Crystal; Space group; Case; Functional; Remark; Result
Pt3PdGe2Si2; Pm; +1.6% strain applied along the [100] axis; r2SCAN; -; "maximum first-shell Pd–neighbour separation r_max 2.949 Å; mean transverse normal strain -0.512 %"
SbTlSe2; R-3m; -; PET-OMat-S (machine-learned potential); -; ΔE_f -0.4 eV/atom
Au3Ag5; Pm; -; WC; -; density of states within about 0.2 eV of the Fermi energy 0.280 states/eV per atom
ScTaO4; Pc; +2% biaxial strain in the (010) plane, other dimensions held; SevenNet-0 (machine-learned potential); -; "E_strain 6.337 meV/atom; average in-plane stress (tensile positive) 4.036 GPa"
CsLaAsCl; R3m; -; PET-OMAD-S (machine-learned potential); -; elastic constant C44 12.47 GPa
ZrTi3Si3Ge; Pm; (001) biaxial strain, ε = +3.6%; PBE; -; calculated bandgap energy 0.0 eV
Fe8Co7Ni; P4/mmm; (001) biaxial strain, ε = -2%; PET-OMat-S (machine-learned potential); -; "E_strain 3.042 meV/atom; average in-plane stress (tensile positive) -1.981 GPa"
AlInGa4P4As2; Cm; under biaxial strain of +2% in the (100) plane, other dimensions fixed; PBEsol; -; "nearest-neighbor distance averaged over all atoms 2.421 Å; shortest Al nearest-neighbour distance 2.431 Å; maximum first-shell Al–neighbour separation r_max 2.468 Å"
Nb3TiS8; C2/m; -; PBE; -; average volume per atom 20 Å³ per atom
CuBiO2; Immm; (010) biaxial strain, ε = -1.5%; PBEsol; -; "hole eff. mass (directional harmonic avg.) 1.280 m_0; E_strain 4.721 meV/atom; average in-plane stress (tensile positive) -2.893 GPa"
Li3BiTe4; I-42m; -; PBE; doubtful: the gap is so narrow that the bands may be crossed or inverted; calculated bandgap energy 0.1 eV
CuCo3; P4/mmm; -; MACE-MPA-0 (machine-learned potential); -; ΔE_f 0.1 eV/atom
FeSe; P63/mmc; -; PBEsol; -; "density of states within about 0.2 eV of the Fermi energy 1.057 states/eV per atom; Fermi-surface average of v_F 2.844 10⁵ m/s; spin polarization near the Fermi level -37.35 %; largest on-site spin moment 1.799 μ_B"
Ba2SnTiO6; P4/mmm; -; PET-OMat-S (machine-learned potential); -; average volume per atom 14 Å³ per atom
antifluorite K2O; Fm-3m; -0.8% uniaxial strain along [111]; LDA; -; "E_strain 0.118 meV/atom; tension-positive uniaxial stress -0.237 GPa"
PZT 50/50 (Pb2ZrTiO6); I4mm; (100) biaxial strain, ε = +2%; HSEsol; -; calculated bandgap energy 3.1 eV